Calculated properties

| formula | system | theory | remark | net growth per cycle (GPC) of Co at 100 °C [atoms/nm²] | net growth per cycle (GPC) of Co at 200 °C [atoms/nm²] |
|---|---|---|---|---|---|
| thermal ALD of Co on Co(0001) from Co(EtCp)2 and O3 | doses: 10 Pa for 2 s then 100 Pa for 10 s, with 5 s purges | a mean-field microkinetic model on rev-vdW-DF2 (worse than guessing on published processes) | this model missed its lab check; the growth of metal is probably false, as such processes give oxides; may miss an oxide, with no Hubbard U; the model has no sink for the precursor's carbon, so any that stays limits growth; saturation is unsure, as dense layers rebuild the surface; no growth of Co, with solid Co3O4 favoured; that may be false, as this functional puts deposition too far uphill | 0.00 | 0.00 |